Relaxed structures from a DFT study of Y at the Σ13 (431)[-111] symmetric tilt grain boundary in bcc Mo

They can include metastable forms and reference structures, such as a clean host or a free molecule. Learned potentials proposed many of the starting structures, and made any amorphous part.

A slab (Mo159Y), relaxed in r2SCAN with the first 24 atoms held:
160
Lattice="10.9146 0 0 -4.5478 9.2756 0 0 0 36.94" pbc="T T F"
Mo -0.585 2.224 16.757
Mo 2.144 2.224 16.757
Mo 4.873 2.224 16.757
Mo 7.601 2.224 16.757
Mo -4.319 8.871 17.565
Mo -1.59 8.871 17.565
Mo 1.139 8.871 17.565
Mo 3.868 8.871 17.565
Mo -0.819 6.332 17.856
Mo 1.911 6.332 17.856
Mo 4.639 6.332 17.856
Mo 7.368 6.332 17.856
Mo 1.452 1.682 19.084
Mo 4.18 1.682 19.084
Mo 6.909 1.682 19.084
Mo 9.638 1.682 19.084
Mo -2.052 4.222 19.363
Mo 0.677 4.222 19.363
Mo 3.405 4.222 19.363
Mo 6.134 4.222 19.363
Mo -2.862 6.845 20.187
Mo -0.134 6.845 20.187
Mo 2.595 6.845 20.187
Mo 5.324 6.845 20.187
Mo -3.422 7.447 6.495
Mo -0.693 7.447 6.495
Mo 2.035 7.447 6.495
Mo 4.764 7.447 6.495
Mo 0.179 5.028 7.018
Mo 2.908 5.028 7.018
Mo 5.637 5.028 7.018
Mo 8.365 5.028 7.018
Mo 1.141 2.526 7.619
Mo 3.87 2.526 7.619
Mo 6.598 2.526 7.619
Mo 9.327 2.526 7.619
Mo 2.033 0.051 8.11
Mo 4.762 0.051 8.11
Mo 7.49 0.051 8.11
Mo 10.219 0.051 8.11
Mo -1.568 6.813 8.77
Mo 1.161 6.813 8.77
Mo 3.89 6.813 8.77
Mo 6.618 6.813 8.77
Mo -0.68 4.311 9.373
Mo 2.049 4.311 9.373
Mo 4.777 4.311 9.373
Mo 7.506 4.311 9.373
Mo 0.263 1.811 9.999
Mo 2.992 1.811 9.999
Mo 5.721 1.812 9.999
Mo 8.449 1.811 9.999
Mo -3.395 8.609 10.602
Mo -0.666 8.609 10.602
Mo 2.062 8.609 10.603
Mo 4.791 8.609 10.602
Mo -2.492 6.097 11.257
Mo 0.236 6.096 11.257
Mo 2.965 6.097 11.257
Mo 5.694 6.096 11.257
Mo -1.598 3.587 11.85
Mo 1.131 3.587 11.85
Mo 3.859 3.587 11.85
Mo 6.588 3.587 11.85
Mo 2.063 1.083 12.498
Mo 4.792 1.083 12.499
Mo 7.52 1.083 12.499
Mo 10.249 1.083 12.498
Mo -1.614 7.886 13.09
Mo 1.115 7.886 13.09
Mo 3.844 7.886 13.09
Mo 6.572 7.886 13.09
Mo -0.674 5.379 13.701
Mo 2.054 5.379 13.701
Mo 4.783 5.379 13.701
Mo 7.512 5.379 13.701
Mo 0.237 2.873 14.312
Mo 2.965 2.873 14.312
Mo 5.694 2.873 14.312
Mo 8.422 2.873 14.312
Mo 1.164 0.369 15.007
Mo 3.892 0.369 15.008
Mo 6.621 0.368 15.008
Mo 9.349 0.369 15.008
Mo -2.529 7.182 15.521
Mo 0.2 7.182 15.522
Mo 2.928 7.182 15.522
Mo 5.657 7.182 15.521
Mo -1.609 4.631 16.148
Mo 1.12 4.632 16.149
Mo 3.849 4.631 16.149
Mo 6.577 4.632 16.149
Mo -3.889 9.254 20.79
Mo -1.165 9.257 20.798
Mo 1.566 9.255 20.792
Mo 4.296 9.257 20.797
Mo -0.262 2.533 21.414
Mo 2.465 2.531 21.417
Mo 5.192 2.532 21.414
Mo 7.922 2.531 21.414
Mo -1.116 4.989 21.93
Mo 1.613 4.99 21.931
Mo 4.34 4.992 21.932
Mo 7.07 4.989 21.932
Mo -2.046 7.497 22.628
Mo 0.685 7.495 22.629
Mo 3.411 7.492 22.623
Mo 6.144 7.497 22.625
Mo 1.583 0.731 23.248
Mo 4.317 0.726 23.243
Mo 7.045 0.728 23.237
Mo 9.774 0.721 23.232
Mo 3.382 3.23 23.85
Mo 6.109 3.229 23.845
Mo 0.656 3.228 23.856
Mo 8.845 3.226 23.851
Mo -0.221 5.704 24.438
Mo 2.508 5.703 24.447
Mo 5.234 5.704 24.441
Mo 7.965 5.705 24.437
Mo -3.876 8.214 25.091
Mo -1.151 8.209 25.086
Mo 1.58 8.202 25.087
Mo 4.317 8.22 25.086
Mo 2.506 1.446 25.699
Mo 5.223 1.445 25.69
Mo 7.963 1.44 25.673
Mo -0.218 1.452 25.713
Mo 1.599 3.949 26.332
Mo 4.33 3.943 26.331
Mo -1.135 3.957 26.328
Mo 7.054 3.958 26.323
Mo -2.02 6.439 26.937
Mo 0.695 6.436 26.936
Mo 3.437 6.421 26.942
Mo 6.156 6.436 26.934
Mo -2.957 8.929 27.572
Mo -0.23 8.932 27.558
Mo 2.495 8.92 27.553
Mo 5.226 8.93 27.564
Mo 6.162 2.15 28.14
Mo 0.684 2.161 28.177
Mo 3.382 2.165 28.238
Mo 8.862 2.152 28.155
Mo -0.234 4.63 28.816
Mo 2.507 4.723 28.776
Mo 5.229 4.669 28.827
Mo 7.933 4.702 28.802
Mo 1.568 7.138 29.323
Mo 7.018 7.142 29.312
Mo -1.149 7.159 29.32
Mo 4.326 7.153 29.327
Mo 2.476 0.294 29.923
Mo 5.209 0.348 29.926
Mo 7.886 0.347 29.91
Mo 10.685 0.417 29.917
Mo -1.309 2.808 30.426
Mo 4.444 2.766 30.436
Mo 7.026 2.789 30.431
Y 1.521 3.027 31.054

A slab (Mo160Y), relaxed in r2SCAN with the first 24 atoms held:
161
Lattice="10.9146 0 0 -4.5478 9.2756 0 0 0 36.94" pbc="T T F"
Mo -0.585 2.224 16.757
Mo 2.144 2.224 16.757
Mo 4.873 2.224 16.757
Mo 7.601 2.224 16.757
Mo -4.319 8.871 17.565
Mo -1.59 8.871 17.565
Mo 1.139 8.871 17.565
Mo 3.868 8.871 17.565
Mo -0.819 6.332 17.856
Mo 1.911 6.332 17.856
Mo 4.639 6.332 17.856
Mo 7.368 6.332 17.856
Mo 1.452 1.682 19.084
Mo 4.18 1.682 19.084
Mo 6.909 1.682 19.084
Mo 9.638 1.682 19.084
Mo -2.052 4.222 19.363
Mo 0.677 4.222 19.363
Mo 3.405 4.222 19.363
Mo 6.134 4.222 19.363
Mo -2.862 6.845 20.187
Mo -0.134 6.845 20.187
Mo 2.595 6.845 20.187
Mo 5.324 6.845 20.187
Mo -3.422 7.448 6.495
Mo -0.694 7.447 6.495
Mo 2.035 7.447 6.495
Mo 4.763 7.447 6.495
Mo 0.179 5.028 7.018
Mo 2.908 5.028 7.018
Mo 5.636 5.028 7.018
Mo 8.365 5.028 7.018
Mo 1.141 2.526 7.618
Mo 3.869 2.526 7.618
Mo 6.598 2.526 7.618
Mo 9.327 2.526 7.618
Mo 2.033 0.051 8.11
Mo 4.762 0.051 8.11
Mo 7.49 0.051 8.11
Mo 10.219 0.051 8.11
Mo -1.568 6.813 8.769
Mo 1.161 6.813 8.77
Mo 3.89 6.813 8.77
Mo 6.618 6.813 8.769
Mo -0.68 4.31 9.372
Mo 2.048 4.31 9.372
Mo 4.777 4.31 9.372
Mo 7.506 4.31 9.372
Mo 0.263 1.811 9.999
Mo 2.991 1.811 9.998
Mo 5.72 1.811 9.998
Mo 8.449 1.811 9.998
Mo -3.395 8.609 10.602
Mo -0.667 8.609 10.602
Mo 2.062 8.609 10.602
Mo 4.791 8.609 10.602
Mo -2.493 6.097 11.257
Mo 0.236 6.096 11.257
Mo 2.965 6.096 11.256
Mo 5.693 6.096 11.257
Mo -1.598 3.587 11.849
Mo 1.131 3.587 11.849
Mo 3.859 3.587 11.849
Mo 6.588 3.587 11.849
Mo 2.063 1.083 12.498
Mo 4.791 1.083 12.498
Mo 7.52 1.083 12.498
Mo 10.249 1.083 12.498
Mo -1.614 7.886 13.09
Mo 1.115 7.886 13.09
Mo 3.844 7.886 13.09
Mo 6.572 7.886 13.09
Mo -0.675 5.379 13.701
Mo 2.054 5.379 13.701
Mo 4.783 5.379 13.701
Mo 7.511 5.379 13.701
Mo 0.237 2.873 14.312
Mo 2.965 2.873 14.312
Mo 5.694 2.873 14.312
Mo 8.422 2.873 14.312
Mo 1.164 0.369 15.008
Mo 3.892 0.369 15.008
Mo 6.621 0.368 15.008
Mo 9.349 0.368 15.008
Mo -2.529 7.183 15.521
Mo 0.199 7.182 15.522
Mo 2.928 7.182 15.522
Mo 5.657 7.182 15.521
Mo -1.609 4.631 16.148
Mo 1.12 4.632 16.149
Mo 3.848 4.631 16.148
Mo 6.577 4.632 16.148
Mo -3.889 9.255 20.791
Mo -1.161 9.255 20.792
Mo 1.567 9.256 20.793
Mo 4.296 9.256 20.795
Mo -0.263 2.532 21.414
Mo 2.465 2.531 21.416
Mo 5.195 2.532 21.416
Mo 7.924 2.533 21.414
Mo -1.115 4.99 21.931
Mo 1.614 4.992 21.932
Mo 4.341 4.991 21.932
Mo 7.072 4.992 21.929
Mo -2.043 7.497 22.629
Mo 0.686 7.497 22.63
Mo 3.413 7.497 22.628
Mo 6.143 7.497 22.629
Mo 1.59 0.73 23.237
Mo 4.318 0.729 23.238
Mo 7.05 0.727 23.238
Mo 9.777 0.726 23.233
Mo 6.114 3.232 23.847
Mo 0.654 3.235 23.853
Mo 3.386 3.236 23.852
Mo 8.843 3.232 23.851
Mo -0.219 5.708 24.446
Mo 2.51 5.707 24.444
Mo 5.244 5.705 24.44
Mo 7.971 5.705 24.441
Mo -3.875 8.211 25.09
Mo -1.152 8.212 25.089
Mo 1.575 8.213 25.088
Mo 4.307 8.211 25.09
Mo -0.223 1.447 25.694
Mo 2.507 1.448 25.686
Mo 5.234 1.447 25.681
Mo 7.96 1.446 25.684
Mo -1.132 3.957 26.344
Mo 1.6 3.954 26.34
Mo 4.335 3.954 26.332
Mo 7.058 3.957 26.34
Mo -2.023 6.436 26.945
Mo 0.701 6.44 26.933
Mo 3.433 6.428 26.915
Mo 6.175 6.435 26.935
Mo -2.959 8.929 27.568
Mo -0.237 8.936 27.564
Mo 5.223 8.939 27.561
Mo 2.491 8.95 27.565
Mo 0.69 2.15 28.163
Mo 3.427 2.155 28.165
Mo 6.162 2.161 28.172
Mo 8.888 2.158 28.181
Mo -0.254 4.669 28.832
Mo 2.468 4.665 28.81
Mo 7.938 4.673 28.833
Mo 5.211 4.675 28.871
Mo 7.05 7.137 29.343
Mo -1.148 7.157 29.328
Mo 1.591 7.152 29.335
Mo 4.349 7.177 29.304
Mo 5.181 0.349 29.932
Mo 2.438 0.372 29.937
Mo 7.878 0.37 29.948
Mo 10.639 0.373 29.921
Mo -1.142 2.788 30.451
Mo 1.607 2.821 30.468
Mo 4.301 2.768 30.483
Mo 7.013 2.797 30.459
Y 3.539 5.473 31.469

A slab (Mo159Y), relaxed in r2SCAN with the first 24 atoms held:
160
Lattice="10.9146 0 0 -4.5478 9.2756 0 0 0 36.94" pbc="T T F"
Mo -0.585 2.224 16.757
Mo 2.144 2.224 16.757
Mo 4.873 2.224 16.757
Mo 7.601 2.224 16.757
Mo -4.319 8.871 17.565
Mo -1.59 8.871 17.565
Mo 1.139 8.871 17.565
Mo 3.868 8.871 17.565
Mo -0.819 6.332 17.856
Mo 1.911 6.332 17.856
Mo 4.639 6.332 17.856
Mo 7.368 6.332 17.856
Mo 1.452 1.682 19.084
Mo 4.18 1.682 19.084
Mo 6.909 1.682 19.084
Mo 9.638 1.682 19.084
Mo -2.052 4.222 19.363
Mo 0.677 4.222 19.363
Mo 3.405 4.222 19.363
Mo 6.134 4.222 19.363
Mo -2.862 6.845 20.187
Mo -0.134 6.845 20.187
Mo 2.595 6.845 20.187
Mo 5.324 6.845 20.187
Mo -3.422 7.45 6.495
Mo -0.693 7.45 6.495
Mo 2.036 7.449 6.495
Mo 4.764 7.45 6.495
Mo 0.18 5.03 7.018
Mo 2.909 5.03 7.018
Mo 5.637 5.03 7.018
Mo 8.366 5.03 7.018
Mo 1.141 2.528 7.619
Mo 3.87 2.528 7.619
Mo 6.599 2.528 7.619
Mo 9.328 2.528 7.619
Mo 2.034 0.053 8.11
Mo 4.762 0.053 8.11
Mo 7.491 0.053 8.11
Mo 10.22 0.053 8.11
Mo -1.567 6.814 8.77
Mo 1.162 6.814 8.77
Mo 3.89 6.814 8.77
Mo 6.619 6.814 8.77
Mo -0.68 4.312 9.373
Mo 2.049 4.312 9.373
Mo 4.777 4.312 9.373
Mo 7.506 4.312 9.372
Mo 0.264 1.813 9.999
Mo 2.992 1.813 9.999
Mo 5.721 1.813 9.999
Mo 8.45 1.813 9.999
Mo -3.395 8.61 10.602
Mo -0.666 8.61 10.602
Mo 2.063 8.61 10.602
Mo 4.791 8.61 10.602
Mo -2.492 6.098 11.257
Mo 0.237 6.098 11.257
Mo 2.965 6.098 11.257
Mo 5.694 6.098 11.257
Mo -1.597 3.588 11.849
Mo 1.131 3.588 11.85
Mo 3.86 3.588 11.849
Mo 6.589 3.588 11.85
Mo 2.063 1.084 12.499
Mo 4.792 1.084 12.498
Mo 7.521 1.084 12.499
Mo 10.249 1.084 12.498
Mo -1.614 7.887 13.091
Mo 1.115 7.887 13.09
Mo 3.844 7.887 13.09
Mo 6.573 7.887 13.09
Mo -0.674 5.38 13.701
Mo 2.055 5.38 13.701
Mo 4.783 5.38 13.701
Mo 7.512 5.38 13.701
Mo 0.237 2.874 14.312
Mo 2.965 2.874 14.312
Mo 5.694 2.875 14.312
Mo 8.423 2.874 14.312
Mo 1.164 0.369 15.008
Mo 3.893 0.369 15.008
Mo 6.621 0.369 15.008
Mo 9.35 0.369 15.007
Mo -2.529 7.183 15.521
Mo 0.2 7.183 15.522
Mo 2.928 7.183 15.521
Mo 5.657 7.183 15.522
Mo -1.61 4.633 16.149
Mo 1.12 4.631 16.149
Mo 6.577 4.631 16.149
Mo 3.849 4.633 16.15
Mo -3.889 9.256 20.79
Mo -1.162 9.253 20.794
Mo 1.568 9.255 20.789
Mo 4.295 9.255 20.792
Mo -0.262 2.53 21.415
Mo 2.466 2.53 21.417
Mo 5.194 2.531 21.417
Mo 7.924 2.53 21.417
Mo -1.115 4.989 21.928
Mo 1.615 4.989 21.93
Mo 4.342 4.989 21.927
Mo 7.073 4.99 21.927
Mo -2.048 7.501 22.637
Mo 0.687 7.495 22.63
Mo 3.412 7.498 22.628
Mo 6.142 7.493 22.623
Mo 1.592 0.724 23.247
Mo 4.32 0.727 23.239
Mo 7.049 0.727 23.237
Mo 9.785 0.724 23.242
Mo 0.658 3.229 23.849
Mo 6.106 3.234 23.849
Mo 8.841 3.232 23.845
Mo 3.382 3.228 23.854
Mo -0.215 5.705 24.433
Mo 2.518 5.7 24.439
Mo 5.244 5.713 24.435
Mo 7.97 5.708 24.437
Mo -3.874 8.22 25.114
Mo -1.144 8.212 25.094
Mo 1.575 8.215 25.092
Mo 4.315 8.21 25.085
Mo -0.222 1.444 25.689
Mo 2.505 1.437 25.693
Mo 5.228 1.439 25.688
Mo 7.963 1.447 25.673
Mo 4.322 3.942 26.34
Mo -1.124 3.95 26.325
Mo 1.595 3.951 26.33
Mo 7.048 3.954 26.322
Mo -2.018 6.433 26.924
Mo 0.719 6.442 26.916
Mo 3.437 6.435 26.93
Mo 6.161 6.431 26.938
Mo 2.503 8.931 27.54
Mo -2.958 8.922 27.574
Mo -0.26 8.938 27.608
Mo 5.213 8.947 27.571
Mo 0.742 2.134 28.218
Mo 3.427 2.15 28.198
Mo 6.166 2.154 28.159
Mo 8.886 2.189 28.15
Mo -0.264 4.696 28.792
Mo 2.466 4.691 28.808
Mo 5.199 4.669 28.817
Mo 7.924 4.665 28.807
Mo -1.128 7.036 29.291
Mo 4.298 7.143 29.309
Mo 7.037 7.134 29.302
Mo 1.598 7.166 29.333
Mo 5.33 0.378 29.91
Mo 7.917 0.387 29.929
Mo 10.507 0.384 29.916
Mo -1.175 2.843 30.445
Mo 4.31 2.842 30.427
Mo 7.066 2.823 30.442
Mo 1.54 3.034 30.431
Y 2.466 0.234 30.606
